{"compound": "A-type lanthanum(III) oxide", "system": "Ge_La–Hᵢ, charge +1, spin 1/2, about Cs symmetry", "method": "HSE06", "remark": "this charge is never the stable one", "total spin population on the Ge atoms [electrons]": 0.34, "total spin population on the H atoms [electrons]": 0.10, "total spin population on the La atoms [electrons]": 0.05, "total spin population on the O atoms [electrons]": 0.50}
{"compound": "diamond-cubic germanium", "system": "Ta_Ge defect, at the measured lattice, charge -1, spin 1, about Td symmetry", "method": "HSE06", "total spin population on the Ge atoms [electrons]": 0.56, "total spin population on the Ta atoms [electrons]": 1.44}
{"compound": "zinc-blende SiGe", "system": "Mn_Si defect, an ordered alloy, charge 0, spin 3/2, about C3v symmetry", "method": "PBEsol on HSE06 geometries", "remark": "may be spin-contaminated; sensitive to the k-mesh", "total spin population on the Ge atoms [electrons]": -0.48, "total spin population on the Mn atoms [electrons]": 3.69, "total spin population on the Si atoms [electrons]": -0.21}